MgO, pair made of the Mg vacancy and a Ti atom occupying a Mg lattice site, net charge +1, electron spin 1/2, roughly Cs local symmetry
functional: PBEsol on HSE06 geometries
remark: HSE06, which gave the structure, may spread the hole too far
net spin magnetization summed over all Mg sites: -0.01 electrons
net spin magnetization summed over all O sites: 1.01 electrons
net spin magnetization summed over all Ti sites: 0.00 electrons

monoclinic ZrO₂, pair made of a N atom occupying an O lattice site and a Mg atom occupying a Zr lattice site, S = 1/2 center of charge 0 and roughly C1 symmetry, on the O site coordinated by 3 Zr at 2.09 Å on average
functional: PBEsol on HSE06 geometries
net spin magnetization summed over all Mg sites: 0.01 electrons
net spin magnetization summed over all N sites: 0.63 electrons
net spin magnetization summed over all O sites: 0.34 electrons
net spin magnetization summed over all Zr sites: 0.02 electrons